{"formula": "La3In2", "sg": "P4/mbm", "xc": "DFT-r2SCAN", "volume [Å³/atom]": 34.3}
{"formula": "CuMnGaO4", "sg": "P4122", "xc": "r²SCAN+U", "volume [Å³/atom]": 10.3}
{"formula": "Ni2CrV3(PO4)6", "sg": "P1", "xc": "r²SCAN+U", "volume [Å³/atom]": 11.7}
{"formula": "AuGaBi3", "sg": "Ima2", "xc": "r²SCAN+rVV10", "volume [Å³/atom]": 27.9}